{"formula": "RbLiTiO3", "sg": "Cmcm, #63", "xc": "r2SCAN", "c-axis electron effective mass [m_e]": 1.2, "electron effective mass m_e* along the a direction [m_e]": 2.0, "m_e* along b [m_e]": 17}
{"formula": "CsNaHfS3", "sg": "Cmcm, #63", "xc": "r2SCAN+rVV10", "c-axis electron effective mass [m_e]": 0.30, "electron effective mass m_e* along the a direction [m_e]": 0.64, "m_e* along b [m_e]": 16}
{"formula": "RbNaZrCl6", "sg": "P-31c", "xc": "r2SCAN+rVV10", "effective mass of electrons in the (001) plane [m_e]": 18, "c-axis electron effective mass [m_e]": 18}
{"formula": "C11H18CdO10", "sg": "P-1, #2", "xc": "r2SCAN+rVV10", "electron effective mass m* along a direction tilted 12° from the reciprocal axis a* [m_e]": 1.7, "electron effective mass at 12° from the b axis [m_e]": 5.2}
{"formula": "GaBr2F", "sg": "Pnna, #52", "xc": "r2SCAN+rVV10", "electron effective mass m_e* along the a direction [m_e]": 0.44, "m_e* along b [m_e]": 0.45, "c-axis electron effective mass [m_e]": 0.69}
{"formula": "C10H16BrN2S4Sb", "sg": "P-1, #2", "xc": "r2SCAN+rVV10", "effective electron mass at 9° to the a direction [m_e]": 1.3, "electron effective mass m* along a direction tilted 11° from the reciprocal axis b* [m_e]": 3.6, "conduction-band effective mass at 7° from the c axis [m_e]": 7.2}
{"formula": "Be(IO3)2", "sg": "C2/c, #15", "xc": "r2SCAN+rVV10", "conduction-band effective mass at 3° from the c axis [m_e]": 0.79, "electron effective mass m* along a direction tilted 3° from the reciprocal axis a* [m_e]": 3.7, "m_e* along b [m_e]": 8.2}
{"formula": "CsUNbO6", "sg": "P21/c", "xc": "r2SCAN", "m_e* along b [m_e]": 18, "c-axis electron effective mass [m_e]": 27}